DFT results

| Crystal | Symmetry | Functional | Formation energy [eV per atom] | experiment |
|---|---|---|---|---|
| Ti₃In₂Cl₈ | R3m | r2SCAN+rVV10 | -1.56 | - |
| Ca₅Ge₂Po₂ | Cmce | r²SCAN | -1.16 | - |
| Ca15GeSi16N32 | P1 | r2SCAN+rVV10 | -1.44 | - |
| Ta₈RbB₂Te₈ | Pmn2₁ | r²SCAN | -0.61 | - |
| Th₂KTe₃ | P3̄m1 | r²SCAN | -1.38 | - |
| aluminum arsenite | P6₃22 | r2SCAN+rVV10 | -2.34 | - |
| BiSnRh₃ | P6̄m2 | r2SCAN+rVV10 | -0.18 | - |
| Sc15N17 | P4/mmm | r2SCAN+rVV10 | -2.08 | - |
| cesium lead fluoride | Cmcm | HSE06 | -2.55 | - |
| KTa3Si6N12 | P-62m | r²SCAN | -1.22 | - |
| Rh₂Ru | R3̄m | r²SCAN | 0.00 | - |
| CsBaTa3Ru8In2Sn5 | Pmm2 | r²SCAN | -0.33 | - |
| N₄H₁₅CuAl₄F₁₆ | P1 | r2SCAN+rVV10 | -2.12 | - |
| Hf3ZrC4 | Cmmm | r²SCAN | -1.06 | - |
| Rb3BiO3 | P213 | r²SCAN | -1.47 | - |
| TaLi₁₁RbSb₃S₁₆ | P1̄ | PBEsol | -0.92 | - |
| Sc₄CsSe₆ | C2/m | r²SCAN | -1.93 | - |
| ZrZnAl2 | P4/mmm | r²SCAN | -0.52 | - |
| VKCl₃ | P6₃/mmc | r2SCAN+rVV10 | -2.00 | VKCl3 (phase not stated): formation enthalpy = -235.1 kcal/mol, or -2.039 eV/atom |
| K3Gd(BO3)2 | Pnma | r²SCAN | -2.67 | - |
| YBa₂F₇ | C2/c | r²SCAN | -4.30 | - |
| KHf20HTe8 | Pm | r²SCAN | -0.50 | - |
| GaScSr₂Li₂N₄ | P2₁ | r²SCAN | -0.98 | - |
| LiNb8O10 | Pmm2 | r²SCAN | -2.34 | - |
| SnNb₄Zr₂Sc₄C₈ | P2/m | r²SCAN | -0.76 | - |
| BeZn₁₁Cd₁₁CaO₂₄ | P1 | B3LYP | -1.50 | - |
| K2La3Co8Ge8 | I4/mmm | r2SCAN+rVV10 | -0.39 | - |
| TiFeIrAl | F-43m | r²SCAN | -0.79 | - |
| ZnMg₂N₂ | Ibam | r²SCAN | -0.58 | - |
| Sc2ON | P63/mmc | r²SCAN | -2.68 | - |
| AlRuSb | Cmce | r2SCAN+rVV10 | -0.23 | - |
| Ga₅InPt₆ | P6/mmm | r²SCAN | -0.61 | - |